| compound | symmetry | method | Hf–Fe nearest-neighbor distance [angstrom] | Hf–Rh nearest-neighbor distance [angstrom] |
|---|---|---|---|---|
| Hf5FeRh4 | P4/mmm | r2SCAN meta-GGA | 2.76 | 2.77 |